Computed values

formula, symmetry, theory, ρ [g/cm^3], E_compound − E_competing phases [meV per atom], energy of cohesion [eV per atom], electronic DOS g(E_F) [per eV per atom], observed
LaVOTe2, "C2/m, No. 12", r2SCAN+rVV10, 6.76, 52, 5.31, 0.40, -
Cr2B, I4/mcm, r²SCAN, 6.88, 66, 4.61, 0.71, "density 6.53 g/cm³ (CuAl2 type, theoretical (X-ray) density)"